First-principles data

PBEsol on HSE06 geometries predicts that Sb_{La} in hexagonal La2O3 in P-3m1 (Q = -1, S = 1/2, point group ~Cs) (remark: this charge is never the stable one) has a total spin population on the La atoms of 0.15 electrons, a total spin population on the O atoms of 0.43 electrons and a total spin population on the Sb atoms of 0.41 electrons.